| crystal | symmetry | system | functional | remark | result |
|---|---|---|---|---|---|
| amorphous In-Ga oxide (In:Ga = 2:1) | - | O atom (neighbours Ga at 1.91 Å (which has 4 O), Ga at 1.97 Å (5 O), In at 2.23 Å (5 O), In at 2.26 Å (5 O); 2.9 Å from the defect) at an O vacancy (charge +2; the missing O was bonded to 2 In and 1 Ga; nearest metals Ga at 1.8 Å, In at 2.5 Å, In at 2.6 Å, In at 2.9 Å and In at 3.4 Å), 1 eV broadening, energy scale calibrated to ZnO's measured peak | LAK with a full core hole on r2SCAN geometries | not checked against measurements; a learned potential made the glass; includes a lasting rearrangement of the glass | X-ray absorption cross-section σ at O K-edge peak 1 of 4 1.28 Mb; X-ray absorption cross-section σ at the 2nd of 4 O K-edge peaks 0.59 Mb; peak absorption cross section σ_peak at the oxygen K edge (3rd peak out of 4) 0.56 Mb; photoabsorption cross-section σ at O K-edge peak 4 of 4 0.48 Mb |
| AlN (aluminium nitride) | - | substitutional As on the Al site, total magnetic moment 1 μB for q = -3 and 0 μB for q = -4 | HISS + one-dimensional multiphonon theory with HSE06 coupling | one charge is never the lowest (negative U); an unsure charge correction; the repulsion is overstated; such values missed their lab check badly, and real capture can be far faster | electron-capture cross section of the -3 charge state at 300 K, direct multiphonon process 1.9e-24 cm² |
| a-SiO2 (4.1 OH/nm²) | - | C atom (in C8H11O2Si; bonded to H and 2 C; one of 5 alike) of the adsorbed product of the step O-H* + SiPh(OMe)3 → O-SiPh(OMe)2* + MeOH, areal coverage of 0.69 per square nanometer | r2SCAN ΔSCF on r2SCAN+rVV10 geometries | not checked against measurements; one small patch, and a learned potential made the glass; the surface is metastable, as it has a lower form; the product may have lower forms | core-level C 1s binding-energy shift (relative to C bonded to H and 2 C in gaseous SiPh(OMe)3, a mean over 2 such atoms) -0.31 eV; initial-state part of the C 1s shift (relative to C bonded to H and 2 C in gaseous SiPh(OMe)3, a mean over 2 such atoms) 0.31 eV; final-state (screening) part of the C 1s shift (relative to C bonded to H and 2 C in gaseous SiPh(OMe)3, a mean over 2 such atoms) -0.62 eV |
| gas-phase formation of Ta(CH3S)(CH3)2Cl2 and CH4 from Ta(CH3)3Cl2 and CH3SH by protonolysis | - | - | ωB97X-D3(BJ) | - | d(Ta-C) for the reacting bond of reactant 1 2.14 Å; Mayer bond order in reactant 1 of the Ta–C bond involved in the reaction 1.10; first reactant's Hirshfeld charge on tantalum 0.68 e; length of the reacting H–S bond in the second reactant 1.34 Å; Mayer bond index for the H-S bond that reacts in the second reactant 0.98 |
| amorphous gallium zinc oxide with an atomic Ga:Zn ratio of 2:1 | - | O atom (bonded to 2 Ga and 2 Zn at 1.86 to 2.24 Å), defect-free, melt-quenched sample 3 | HSE06 on r2SCAN geometries | such values missed their lab check; a learned potential made the glass | ¹⁷O quadrupole coupling C_Q (eQV_zz/h) 3.58 MHz |
| a-La2Si2O7 | - | reaction Si-O + CH3OH → Si-OCH3 + H-O of one molecule with one Si-O bond, at one 1.62 Å bond between the attacked Si (bonded to 4 O) and the leaving O (bonded to 1 Si and 2 La, at 85° and 125° to the bond), selected for its low transition state | r2SCAN+rVV10 | barely checked against measurements; a learned potential made the glass; other bonds change too; probably about 0.2 eV too low, to judge by coupled cluster on molecules; the search is unsure in glasses with a metal | transition state energy ETS (referenced to the free gas and pristine glass) -0.08 eV |
| cubic diamond (carbon) | - | pair made of a substitutional Al atom and a substitutional Sn atom, charge 0, spin 1/2, about Cs symmetry, nucleus: C with 4 C at 1.48 to 1.59 Å, 2.3 Å from the atom with the most spin, mean of 2 alike | r2SCAN on HSE06 geometries | in a test radical the isotropic part was over 25% off the all-electron value | isotropic ¹³C hyperfine coupling constant 35.3 MHz; dipolar ¹³C hyperfine coupling constant T (A∥ = a_iso + 2T) 1.91 MHz |
| t-phase HfO2 (space group P42/nmc) with 12.5 cation% Ti | - | -2% biaxial strain relative to the polar phase's (111) plane, lowest-energy orientation for this phase, one Hf28Ti4O64 SQS cell | r2SCAN+rVV10 | the tetragonal cell is distorted, and is tetragonal only on average | mean interatomic distance from Ti to its bonded neighbors 1.914 Å; mean interatomic distance from Hf to its bonded neighbors 2.121 Å; mean interatomic distance from O to its bonded neighbors 2.093 Å |
| (0001) face of ruthenium with 25% of its hcp hollows filled by oxygen in a 2×2 superstructure | - | C atom (bonded to O and Cr; one of 3 alike) of intact adsorbed Cr(CO)6, areal coverage of 0.99 per square nanometer | PBEsol ΔSCF on r2SCAN+rVV10 geometries | its lab check passed, but had no case like this; at best metastable, as a reacted form is lower | EB(C 1s) (EF = 0, calibrated to one experimental line) 286.27 eV |
| rutile germanium oxide | P42/mnm | pair made of substitutional N on the O site and substitutional N on the O site, lowest formation energy configuration for each q | HSE06 | the supercell may bias an open shell's anisotropy; not checked against measurements | E_f(strained) − E_f(unstrained) for q = -1 at EF = E_VBM, hydrostatic ΔV/V0 = -1.5% 116 meV; E_f(strained) − E_f(unstrained) for q = -1 at EF = E_VBM, hydrostatic ΔV/V0 = +1.5% -113 meV; E_form(ε_biax = -2%) − E_form(ε_biax = 0), (001) plane, q = -1, EF = EV 212 meV; E_form(ε_biax = +2%) − E_form(ε_biax = 0), (001) plane, q = -1, EF = EV -170 meV; formation energy at -1% strain under [100] uniaxial stress relative to the unstrained crystal, charge state -1, energetically most favourable orientation, Fermi level at the valence band maximum 28 meV; formation energy at +1% strain under [100] uniaxial stress relative to the unstrained crystal, charge state -1, energetically most favourable orientation, Fermi level at the valence band maximum -24 meV |
| aqueous cleavage of the Si-H bond of Si(OSiH3)(SiH3)2-H (a cluster model of silicon's native oxide) by F⁻ with NH4⁺ | - | with 3 extra water molecules treated explicitly, 1 mol L⁻¹ preassembled etchant, via an associative pathway | r2SCAN-D4/SMD//B3LYP-D4 | this method missed its lab check; no saddle was found, so a constrained structure stands in for it | ΔG of TS1 for Si-F bond formation at 25 °C with respect to the separate reactants 56.0 kJ/mol |
| Si(001)-supported HfO2/SiO2 containing La dopants | - | O vacancy with added H (charge +1; at the SiO2/HfO2 interface nearest the channel's upper face; nearest its centre are H at 0.0 Å, Si at 1.5 Å and O at 2.5 Å) in a stack | PBEsol on HSE06 geometries | atoms' shifts narrowly missed their lab check; one small model of the interface; includes a wider rearrangement of the stack; atoms move off their sites | initial-state O 1s binding energy shift due to the defect, for a single atom 3.5 Å from the defect centre 0.12 eV; defect-induced initial-state O 1s binding-energy shift for one atom 3.7 Å from the defect center (lower-valued of 2 site types at that distance) -1.69 eV; initial-state contribution to the defect-induced O 1s binding-energy shift ΔEB of an individual atom 3.7 Å from the defect center (algebraically higher of 2 distinct shifts at that distance) 0.23 eV; initial-state Si 2p binding energy shift due to the defect, for a single atom 3.7 Å from the defect centre 0.25 eV |
| AbC BaC-stacked ZrSSe on ZrSe2, with ZrSSe ordered S-Zr-Se from the bottom | - | anion positions in capital letters, lowest plane first, strained to remove the lattice mismatch | rev-vdW-DF2 with spin-orbit coupling | not checked against measurements | zone-center VBM energy with the top-side vacuum level set to zero -5.599 eV; VBM weight on layer 1 from the bottom 99 %; VBM weight on layer 2 from the bottom 1 %; EC(M) − E_vac,top -5.443 eV; layer 1 character of the conduction-band minimum (bottom layer = 1) 99 %; layer 2 character of the conduction-band minimum (bottom layer = 1) 1 % |
| ligand redistribution SiH3N(CH3)2(g) + SiCl(CH3)3(g) → SiH2ClN(CH3)2(g) + SiH(CH3)3(g) | - | - | ωB97M-V//ωB97X-D3(BJ) | not checked against measurements | reaction enthalpy ΔHr (298 K) 1.5 kJ/mol; ΔG_rxn (100 °C, 1 bar) 3.7 kJ/mol; ΔG_rxn (200 °C, 1 bar) 4.7 kJ/mol; ΔG_rxn (300 °C, 1 bar) 5.8 kJ/mol; ΔG_rxn (400 °C, 1 bar) 7.0 kJ/mol |
| amorphous In-Zn oxide (In:Zn = 2:1) | - | Zn atom (bonded to 5 O; 2.79 Å from the defect) at interstitial H (charge -1; as a hydroxyl; nearest metals In at 2.4 Å, In at 2.7 Å, In at 2.7 Å, In at 2.8 Å and Zn at 2.8 Å) | HSE06 on r2SCAN geometries | such values missed their lab check; a learned potential made the glass; the structure isn't a minimum in HSE06; it may ionize in a larger cell; metals trap two of the electrons, and in HSE06 such forms are almost never as stable as charge +1 | ⁶⁷Zn C_Q 12.6 MHz |
| gaseous RuF3Cl | - | name: chlorotrifluororuthenium | G0W0@ωB97X-D3(BJ)//ωB97X-D3(BJ) | not checked against measurements; a ground state's spin is unsure | binding energy of occupied level 1, counted from the highest, with levels of like energy grouped 12.1 eV; binding energy of occupied level 2, counted from the highest, with levels of like energy grouped 12.5 eV; binding energy of occupied level 3, counted from the highest, with levels of like energy grouped 12.8 eV; binding energy of occupied level 4, counted from the highest, with levels of like energy grouped 12.8 eV; binding energy of occupied level 5, counted from the highest, with levels of like energy grouped 13.0 eV; binding energy of occupied level 6, counted from the highest, with levels of like energy grouped 13.5 eV |